We ran BEEF-vdW, on RPBE's structures on the (01-18) surface of Zr3TiC2N2 (space group R-3m) (slab: large) and found that its adsorption energy of H by BEEF-vdW is -0.04 eV, its adsorption energy of N by BEEF-vdW is -0.45 eV and its adsorption energy of H less that of N by BEEF-vdW is 0.40 eV.

When the (0001) surface of Mg6Zr2C (space group P-3m1) (slab: large) is calculated with BEEF-vdW, on RPBE's structures, the adsorption energy of H by BEEF-vdW is -0.04 eV, the adsorption energy of N by BEEF-vdW is -0.66 eV and the adsorption energy of H less that of N by BEEF-vdW is 0.62 eV.